NbTaC2 [R-3m], +2.25% (0001) biaxial strain, out-of-plane dimension fixed / DFT (LDA) / mean distance to the closest neighbouring atom: 2.234 Å / shortest center-to-vertex distance in the C coordination polyhedron: 2.229 Å / longest center-to-vertex distance in the C coordination polyhedron: 2.250 Å